CsRbNaYCl6 (#216), (001) biaxial strain, ε = -2.4%
functional: DFT-HSE06
calculated min. direct gap: 6.494 eV

ordered Ba3Mo0.5W0.5O6 (#148)
functional: TASK
calculated min. direct gap: 3.503 eV

Lu2Cu2SrPbS6 (#38), [100] axis strained uniaxially by +1.5%
functional: DFT-HSE06
calculated min. direct gap: 2.686 eV
mh* (harmonic average over directions): 1.364 m₀
E_strain: 1.436 meV per atom
uniaxial stress (+ tensile, − compressive): 1.421 GPa

SeF6 (#229), at 6 GPa
functional: evGW0@r2SCAN
calculated min. direct gap: 10.63 eV